Calculated properties

formula	space group	case	functional	remark	electron work function [eV]
Hf4TiZn5(110) slab	P4/mmm	t_film = 9.1 Å	HISS+SOC	doubtful: the k-mesh, or the interpolation on it, may be too coarse	4.4